Crystal	Case	Functional	Remark	Vertical level above valence band of 4H-SiC (charge -1 to 0) [eV]	Relaxation energy after the vertical transition (charge -1 to 0) [eV]	Mass-weighted displacement ΔQ between the charge states (0/-1) [amu^½ Å]
interstitial carbon near the interfaces of SiO₂ on the polar basal faces of 4H-SiC	0.9 Å into the amorphous SiO2 from interface 1, the Si face, (0001), of 4H-SiC against SiO2, bonded to 1 C + 1 O + 1 Si at charge +2, bonded to 1 C + 2 Si at charge -2	HSE06 hybrid DFT	one site in one model; the defect moves or rebonds away from this site; this method missed its lab check; includes rebonding	0.95	1.38	11.8